DFT results

LaYFe2CSi2 [Cm, no. 8] by PET-OMat-S (machine-learned potential) => polycrystalline shear wave velocity 3.227 km/s, θD from elastic constants 419.2 K
Li5Y3 [Amm2, no. 38] by HSE03 (remark: doubtful) => polycrystalline shear wave velocity 2.257 km/s, θD from elastic constants 254.3 K
Pd4Ni4SnGe3 [Fmm2] by MACE-MPA-0 (machine-learned potential) => polycrystalline shear wave velocity 1.754 km/s, θD from elastic constants 242.2 K
MnGaGe [I4/mmm] by PBEsol => polycrystalline shear wave velocity 2.983 km/s, θD from elastic constants 406.7 K
Mn4Ga4AlIn3 [Imm2] by MACE-MPA-0 (machine-learned potential) (remark: not the ground state) => polycrystalline shear wave velocity 2.652 km/s, θD from elastic constants 331.9 K
Cd6MgMnS4Se4 [P2/m, no. 10] by PET-OMat-S (machine-learned potential) => polycrystalline shear wave velocity 2.352 km/s, θD from elastic constants 281.1 K
La2PdPtSi2 [Pc, no. 7] by MACE-MPA-0 (machine-learned potential) => polycrystalline shear wave velocity 1.846 km/s, θD from elastic constants 218.6 K
IrNiCuAg4 [Cm] by MACE-MPA-0 (machine-learned potential) => polycrystalline shear wave velocity 1.838 km/s, θD from elastic constants 247.1 K
Co3Ga2 [P4/mmm, no. 123] by r2SCAN (remark: doubtful) => polycrystalline shear wave velocity 3.091 km/s, θD from elastic constants 453.8 K
Sr2PdAuZn2 [Pmc21] by PET-OMat-S (machine-learned potential) => polycrystalline shear wave velocity 1.599 km/s, θD from elastic constants 185.9 K
Mg2AlGa3Ge2N8 [Cm, no. 8] by PET-OMAD-S (machine-learned potential) => polycrystalline shear wave velocity 4.200 km/s, θD from elastic constants 615.4 K
Sc2GaF9 [P-3m1, no. 164] by PET-MAD-S 1.6 (machine-learned potential) => polycrystalline shear wave velocity 3.945 km/s, θD from elastic constants 528.4 K
BaSrPbF6 [Imm2] by PET-MAD-S 1.6 (machine-learned potential) => polycrystalline shear wave velocity 2.185 km/s, θD from elastic constants 279.5 K
In2GaBNP3 [P1, no. 1] by MACE-MPA-0 (machine-learned potential) => polycrystalline shear wave velocity 2.312 km/s, θD from elastic constants 294.9 K
Cs2IrCl4Br2 [I4/mmm, no. 139] by PBEsol => polycrystalline shear wave velocity 1.133 km/s, θD from elastic constants 120.8 K
MgCdCuZn3O6 [P3, no. 143] by SevenNet-0 (machine-learned potential) => polycrystalline shear wave velocity 2.319 km/s, θD from elastic constants 332.1 K
Zn2SnSe2S2 [P2, no. 3] by PET-MAD-S 1.6 (machine-learned potential) => polycrystalline shear wave velocity 2.355 km/s, θD from elastic constants 270.4 K
Ni6Ag2CoCu3Sn4 [Cm, no. 8] by PET-OMat-S (machine-learned potential) => polycrystalline shear wave velocity 2.014 km/s, θD from elastic constants 278.9 K
FeCo4PtNi6 [Immm, no. 71] by EAM (force field) => polycrystalline shear wave velocity 2.550 km/s, θD from elastic constants 381.1 K
Pd4Pt4In [I4/mmm, no. 139] by PBEsol => polycrystalline shear wave velocity 2.057 km/s, θD from elastic constants 278.7 K
Mo4WAl [C2/m, no. 12] by r2SCAN => polycrystalline shear wave velocity 3.314 km/s, θD from elastic constants 441.6 K
Cd5STe3Se [Pm, no. 6] by Stillinger-Weber (force field) => polycrystalline shear wave velocity 2.060 km/s, θD from elastic constants 218.2 K
HfZrMn3Ge4 [Fmm2, no. 42] by MACE-MPA-0 (machine-learned potential) => polycrystalline shear wave velocity 2.952 km/s, θD from elastic constants 389.7 K
TaTiNi10 [C2/m] by r2SCAN => polycrystalline shear wave velocity 3.063 km/s, θD from elastic constants 455.1 K
Ti3Ir2NiGa2Si [Amm2, no. 38] by PBEsol => polycrystalline shear wave velocity 3.130 km/s, θD from elastic constants 430.7 K
CsLiTeBr4Cl2 [C2] by PBEsol => polycrystalline shear wave velocity 1.130 km/s, θD from elastic constants 114.8 K
Be2MgZn5S8 [Amm2, no. 38] by MACE-MPA-0 (machine-learned potential) => polycrystalline shear wave velocity 3.199 km/s, θD from elastic constants 399.0 K
Ag4Ga4Se3S5 [P1, no. 1] by SevenNet-0 (machine-learned potential) => polycrystalline shear wave velocity 1.797 km/s, θD from elastic constants 210.2 K
Mn2Co3CuNi2 [Fmmm, no. 69] by PET-OMat-S (machine-learned potential) => polycrystalline shear wave velocity 2.722 km/s, θD from elastic constants 402.8 K
Ti2CoNiPt4Al4 [Cm, no. 8] by PBEsol => polycrystalline shear wave velocity 2.649 km/s, θD from elastic constants 367.4 K
Ba4Sc2TaSnO12 [I4/mmm] by SevenNet-l3i5 (machine-learned potential) => polycrystalline shear wave velocity 3.396 km/s, θD from elastic constants 459.7 K
Ta3NbN4O4 [C2, no. 5] by SevenNet-l3i5 (machine-learned potential) => polycrystalline shear wave velocity 2.555 km/s, θD from elastic constants 361.7 K